First-principles data

According to SOGGA, a (010)-oriented surface of Ca6S5 (C2/m, #12) (film thickness 17.9 Å) has a specific surface energy of 1.0 J/m². According to PBEsol, a (11-20)-oriented surface of ZrCuAl (P-6m2, #187) (film thickness 8.4 Å) has a specific surface energy of 2.0 J/m². At the r2SCAN level, a (110)-oriented surface of B2 OsAl (film thickness 10.6 Å) shows a specific surface energy of 2.7 J/m². According to r2SCAN+SOC, a (100)-oriented surface of ZrRhCuSi2 (I-4m2, #119) (film thickness 3.7 Å) has a specific surface energy of 2.1 J/m². At the SevenNet-0 (machine-learned potential) level, a (001)-oriented surface of orthorhombic TlO4Cl (film thickness 7.5 Å) shows a specific surface energy of 0.0 J/m². At the PBEsol level, a (001)-oriented surface of CrRh2 (I4_1/amd, #141) (film thickness 22.6 Å) shows a specific surface energy of 3.0 J/m². According to r2SCAN+SOC, the (001) surface of BeTl2GeTe4 (I-42m) (13.1 Å film) (remark: doubtful: it includes the strain energy of another functional's geometry) has a specific surface energy of 0.5 J/m². At the LDA level, a (001)-oriented surface of NaCdAs (Pnma, #62) (film thickness 8.0 Å) (remark: doubtful: it includes the strain energy of another functional's geometry) shows a specific surface energy of 0.6 J/m². According to PET-OMat-S (machine-learned potential), a (10-11)-oriented surface of TaNb6Co6 (R-3m, #166) (film thickness 8.4 Å) has a specific surface energy of 2.6 J/m². At the r2SCAN level, a (100)-oriented surface of VPd (Pnma, #62) (film thickness 9.2 Å) shows a specific surface energy of 1.6 J/m². According to PBEsol, a (110)-oriented surface of VNbO4 (C2/m, #12) (film thickness 7.3 Å) has a specific surface energy of 0.8 J/m². At the mBEEF level, a (100)-oriented surface of CaTiIr2Ge (I-4m2, #119) (film thickness 4.0 Å) (remark: doubtful: it includes the strain energy of another functional's geometry) shows a specific surface energy of 1.5 J/m². At the r2SCAN+D3(BJ) level, a (110)-oriented surface of full-Heusler ScAu2Al (film thickness 11.5 Å) shows a specific surface energy of 1.5 J/m². According to LDA, a (110)-oriented surface of Nb2Co2GaSb (I-42d, #122) (film thickness 6.1 Å) (remark: doubtful: it includes the strain energy of another functional's geometry) has a specific surface energy of 2.6 J/m². According to r2SCAN, the (001) surface of IrPdSi2 (P21/m) (12.1 Å film) has a specific surface energy of 2.0 J/m². At the r2SCAN+SOC level, a (11-20)-oriented surface of Rb2KAt3 (P-3m1, #164) (film thickness 10.4 Å) (remark: doubtful: it includes the strain energy of another functional's geometry) shows a specific surface energy of 0.2 J/m². At the r2SCAN level, a (100)-oriented surface of ThCr2Si2-type SrCo2Si2 (I4/mmm, #139) (film thickness 3.9 Å) shows a specific surface energy of 1.7 J/m². At the r2SCAN level, a (11-20)-oriented surface of Zr6AlO (R-3, #148) (film thickness 4.2 Å) shows a specific surface energy of 2.0 J/m². According to r2SCAN+rVV10, a (11-20)-oriented surface of BaPdNiZn (R3m, #160) (film thickness 6.5 Å) has a specific surface energy of 1.1 J/m². According to PET-OMAD-S (machine-learned potential), a (10-11)-oriented surface of La2CuAl6Si4 (R-3m, #166) (film thickness 10.8 Å) has a specific surface energy of 1.1 J/m². At the PET-OMat-S (machine-learned potential) level, a (100)-oriented surface of Ga5P2Sb3 (Imm2, #44) (film thickness 6.2 Å) shows a specific surface energy of 0.5 J/m². According to r2SCAN, a (100)-oriented surface of CuIn2AsSe2 (I-4m2, #119) (film thickness 6.3 Å) has a specific surface energy of 0.6 J/m². At the r2SCAN level, the (001) surface of Cr2Fe5 (I4/mmm) (9.6 Å film) shows a specific surface energy of 3.2 J/m². According to LDA, a (10-10)-oriented surface of Ca4Mg3 (R-3, #148) (film thickness 8.6 Å) (remark: doubtful: it includes the strain energy of another functional's geometry) has a specific surface energy of 0.8 J/m². According to r2SCAN, a (001)-oriented surface of SrMg2Rh (Cmcm, #63) (film thickness 12.0 Å) has a specific surface energy of 0.8 J/m². According to EAM (force field), the (010) surface of NiCu4Al2 (Cm) (8.9 Å film) has a specific surface energy of 1.5 J/m². According to LDA, a (11-20)-oriented surface of Ga3Al2P3Sb2 (R3m, #160) (film thickness 8.1 Å) (remark: doubtful: it includes the strain energy of another functional's geometry) has a specific surface energy of 0.7 J/m². According to TM, a (110)-oriented surface of HfTi4N5 (I4/mmm, #139) (film thickness 4.3 Å) (remark: doubtful: it includes the strain energy of another functional's geometry) has a specific surface energy of 1.7 J/m². At the LDA level, the (100) surface of In2GaAlTe4 (I-42m) (16.6 Å film) (remark: doubtful: it includes the strain energy of another functional's geometry) shows a specific surface energy of 0.3 J/m². At the HISS level, a (10-11)-oriented surface of Sn4SbP2 (R-3m, #166) (film thickness 10.5 Å) (remark: doubtful: it includes the strain energy of another functional's geometry) shows a specific surface energy of 0.4 J/m². At the vdW-DF level, a (110)-oriented surface of HgTl (Pm-3m, #221) (film thickness 10.6 Å) shows a specific surface energy of 0.4 J/m². At the SevenNet-0 (machine-learned potential) level, the (11-20) surface of Sr2ScBiO6 (R-3) (5.8 Å film) shows a specific surface energy of 0.8 J/m².